Computed values

1. gaseous Cr(CO)4(CNMe), name: tetracarbonyl(methyl isocyanide)chromium: ωB97X-D3(BJ) zero-point energy 2.236 eV
2. formation of CH3* and OH* from CH3OH* on iridium (111) precovered with CH2CHCH2 at an areal density of 2.9 × 10¹⁴ cm⁻², lateral cell area: 1.03 nm²: harmonic transition-state theory on r2SCAN+rVV10//rev-vdW-DF2 (remark: the same calculation in rev-vdW-DF2 missed its lab check on clean surfaces' barriers; the program warned about an electronic state; a lower path, on which other bonds change too, may exist) log10 of the forward rate constant in s⁻¹ (200 °C) -7.3, log10 of the forward rate constant in s⁻¹ (300 °C) -3.9, log10 of the forward rate constant in s⁻¹ (400 °C) -1.4, log10 of the backward rate constant in s⁻¹ (300 °C, per site at unit coverages) -6.0, log10 of the reaction probability per collision from the gas (300 °C, if the layer doesn't block it) -14.4
3. gaseous c-C4F8, name: octafluorocyclobutane: binary-encounter-Bethe (BEB) theory on G0W0 levels//ωB97X-D3(BJ) (remark: not checked against measurements) electron-impact ionization rate coefficient (Maxwellian electrons, kT = 2 eV) 3.4e-17 m³/s, electron-impact ionization rate coefficient (Maxwellian electrons, kT = 3 eV) 5.4e-16 m³/s, electron-impact ionization rate coefficient (Maxwellian electrons, kT = 5 eV) 6.4e-15 m³/s, electron-impact ionization rate coefficient (Maxwellian electrons, kT = 10 eV) 5.5e-14 m³/s
4. COOH on Ru(10-15) precovered with C(CH2)3 (trimethylenemethane) at 2.2 per nm², 1.35 nm² cell, tmm: trimethylenemethane: rev-vdW-DF2 (remark: the layer rearranges into a lower form than its reference; the search may have missed a lower arrangement of the layer) net Bader charge on the adsorbate -0.50 e, work function change on adsorption -0.12 eV, highest harmonic wavenumber of the adsorbate 3476 cm-1
5. m-ZrO2(010) with TiN(001) top and bottom electrodes and 5.5 additional O atoms per nm², Ti atom (bonded to 1 O at 2.05 Å and 5 N at 2.08 to 2.15 Å; bonded to the added O; 4.2 Å into the electrode from the electrode's other outer plane) at interstitial O (2.4 Å into the electrode from the electrode's outer plane) in a stack: r2SCAN ΔSCF (remark: atoms' shifts narrowly missed their lab check; one small model of the interface; includes a wider rearrangement of the stack; atoms move off their sites) core-level Ti 2p3/2 binding energy (from the Fermi level, calibrated to one measured line) 455.14 eV, core-level Ti 2p binding-energy shift (relative to the mean line inside the electrode without the defect) 0.09 eV
6. a Si dangling bond (backed by two Si and one Ge) with B in place of the Si near the interface of SiO2 on Si0.5Ge0.5(001) strained to Si, 0.8 Å into the Si0.5Ge0.5 from interface 2: HSE06 hybrid DFT (remark: one site in one model) net spin moment (charge state 0) 0.00 μB, length of the B atom's shortest bond, to Si (charge state 0) 2.040 Å, intrinsic atomic orbital (IAO) charge of the B atom (charge state 0) -0.38 e
7. amorphous Ga2O3, O atom (bonded to 3 Ga; 2.99 Å from the defect) at an O vacancy holding two H (charge +2; as one H on metal and a hydroxyl; the missing O was bonded to 3 Ga; nearest metals Ga at 1.9 Å, Ga at 2.3 Å, Ga at 2.5 Å, Ga at 2.7 Å and Ga at 2.9 Å): HSE06 on r2SCAN geometries (remark: such values missed their lab check; a learned potential made the glass) quadrupole coupling C_Q of ¹⁷O 5.90 MHz
8. aqueous cleavage of the Si-O bond of Si(CH=CH2)(CH3)2-OSiH3 (a cluster model of a silylated oxide or low-k film) by water (helped by H3PO4), 3 additional explicit water molecules, 1 M etchant, associative mechanism: PBE0-D3(BJ)/SMD//B3LYP-D4 (remark: this method missed its lab check; in ωB97M-V/SMD it lies below a neighboring minimum, so is no barrier from that side) Gibbs energy of the second transition state relative to the separated reactants (Si-O breaks and 2 H transfers, 25 °C) 103.3 kJ/mol
9. the aqueous cleavage of the Si-Ge bond of SiF3-Ge(SiH3)3 (a cluster model of SiGe) by HF2⁻, 3 further explicit waters, etchant at 1 mol/L, associative path: ωB97M-V/SMD//B3LYP-D4 (remark: this method missed its lab check) electronic energy of the product complex relative to the separated reactants -202.8 kJ/mol
10. amorphous Ga-Zn oxide (Ga:Zn = 1:5), O atom (bonded to 2 Ga and 1 Zn at 1.83 to 2.07 Å), defect-free, quenched sample 7: HSE06 on r2SCAN geometries (remark: such values missed their lab check; a learned potential made the glass) quadrupole coupling C_Q of ¹⁷O 5.62 MHz
11. monoclinic HfO2, Nb at the Hf position complexed with Si at the Hf position, M_tot = 1 μ_B at q = 0, M_tot = 2 μ_B at q = -1, metastable state at q = -1: HISS (remark: such barriers missed their lab check, and real ones can be far lower) classical capture barrier from the configuration-coordinate curves (electron capture at charge 0) 0.00 eV, Marcus capture barrier (electron capture at charge 0) 0.00 eV
12. hydroxylated α-cristobalite SiO2(101) (single silanols, 4.9 OH/nm²), surface O atom (bonded to H and Si, and to Ni of the adsorbate; donating an H bond to O; 0.1 Å below the adsorbate-free surface's top heavy atom) beside the adsorbed product of the step O-Ni(acac)* + N2H4 → O-Ni(NHNH2)* + Hacac (earlier: Ni(acac)2 binds at O-H and loses acac as Hacac), θ = 0.61 nm⁻²: r2SCAN+rVV10 (remark: the product may have lower forms) bond length O-H 0.97 Å, bond length O-Si 1.67 Å, bond length O-Ni (to the adsorbate) 1.99 Å, hydrogen-bond length from H to its acceptor (donated to O) 2.26 Å